Simulation summary

When Cs₂SO₄ (space group C2/m) is calculated with PBE, the density ρ is 3.32 g/cm3, the energy above the convex hull of competing phases is 13 meV/atom and the cohesive energy of the solid is 4.27 eV atom⁻¹. When Cs2SO4 (orthorhombic, Pnma) is measured, the density is 4.243 g/cm³ (single crystal, 293 K).